First-principles data

compound & symmetry & case & functional & remark & result \\
\hline
CoNiSi2(010) slab & No. 31 & 10.3 Å film & PBEsol & - & density of states within about 0.2 eV of the Fermi energy 0.737 states/eV per atom \\
Fe2CoNi & No. 123 & - & LDA & - & density of states within about 0.2 eV of the Fermi energy 1.234 states/eV per atom; electron spin polarization in an energy window around E_F -69.13 %; maximum site-projected spin moment 2.506 μ_B \\
TiNiGeSi(100) slab & No. 31 & 5.8 Å film & r2SCAN & - & density of states within about 0.2 eV of the Fermi energy 0.726 states/eV per atom \\
LaIrP(110) slab & No. 109 & 8.7 Å film & r2SCAN & - & density of states within about 0.2 eV of the Fermi energy 0.501 states/eV per atom \\
CoFe & - & (010)-oriented film, about 10 Å thick ({110} on the underlying cubic axes) & LDA & - & density of states within about 0.2 eV of the Fermi energy 1.059 states/eV per atom; electron spin polarization in an energy window around E_F -65.15 %; maximum site-projected spin moment 2.774 μ_B \\
NbMo2CN2(11-20) slab & No. 156 & 5.8 Å film & PBE & - & density of states within about 0.2 eV of the Fermi energy 0.618 states/eV per atom \\
B2 NiMn & Pm-3m & (110) surface, 8.1 Å film & PBEsol & - & density of states within about 0.2 eV of the Fermi energy 0.607 states/eV per atom; electron spin polarization in an energy window around E_F -22.22 %; maximum site-projected spin moment 3.668 μ_B \\
C54 TiSi2 & Fddd & - & PBEsol & - & density of states within about 0.2 eV of the Fermi energy 0.375 states/eV per atom \\
Fe2SSe & No. 11 & - & LDA & doubtful & density of states within about 0.2 eV of the Fermi energy 0.642 states/eV per atom \\
tetragonal tungsten silicide(001) slab & No. 139 & 15.6 Å film & r2SCAN & - & density of states within about 0.2 eV of the Fermi energy 0.269 states/eV per atom \\
CoAl6(100) slab & No. 139 & 7.0 Å film & PBEsol & - & density of states within about 0.2 eV of the Fermi energy 0.609 states/eV per atom \\
HfZr2Ni3Al3 & Amm2 & - & PBE & - & density of states within about 0.2 eV of the Fermi energy 0.496 states/eV per atom \\
WMoGeSi3 & No. 99 & - & PBEsol & - & density of states within about 0.2 eV of the Fermi energy 0.124 states/eV per atom \\
ReSTe & No. 160 & two-dimensional (2D) nanosheet, 1 layer & PBE & - & density of states within about 0.2 eV of the Fermi energy 0.763 states/eV per atom \\
zirconium(I) chloride (ZrCl) & No. 166 & - & r2SCAN & doubtful & density of states within about 0.2 eV of the Fermi energy 0.212 states/eV per atom \\
L11 PtAg(10-10) slab & No. 166 & 6.5 Å film & PBEsol & - & density of states within about 0.2 eV of the Fermi energy 0.642 states/eV per atom \\
omega-phase titanium(10-10) slab & - & 9.0 Å film & RPBE & - & density of states within about 0.2 eV of the Fermi energy 1.554 states/eV per atom \\
magnesium silicon arsenide (MgSiAs2) & No. 156 & - & PBEsol & - & density of states within about 0.2 eV of the Fermi energy 0.263 states/eV per atom; mean Fermi velocity ⟨v_F⟩ 2.994 10⁵ m/s; arithmetic mean of the Voigt and Reuss shear moduli 10.92 GPa; isotropic Young's modulus in the Voigt–Reuss–Hill (VRH) scheme 30.68 GPa; C11 63.78 GPa; C12 54.00 GPa \\
fluorite-type LuH2 & Fm-3m & (111) surface, 11.6 Å film & r2SCAN+D3(BJ) & - & density of states within about 0.2 eV of the Fermi energy 0.194 states/eV per atom \\
CaHfPt2(010) slab & No. 38 & 6.8 Å film & LDA & - & density of states within about 0.2 eV of the Fermi energy 0.718 states/eV per atom \\
Ag2PdSn & Pmmn & - & PBEsol & - & density of states within about 0.2 eV of the Fermi energy 0.356 states/eV per atom \\
4Hb-TaSe2 & P63/mmc & sheet, 3 layers & r2SCAN & - & density of states within about 0.2 eV of the Fermi energy 0.551 states/eV per atom \\
L12 LuPd3 & - & - & PBEsol & - & density of states within about 0.2 eV of the Fermi energy 0.595 states/eV per atom; mean Fermi velocity ⟨v_F⟩ 3.995 10⁵ m/s \\
Hf2MnCo(110) slab & No. 123 & 4.4 Å film & PBE & doubtful & density of states within about 0.2 eV of the Fermi energy 1.730 states/eV per atom \\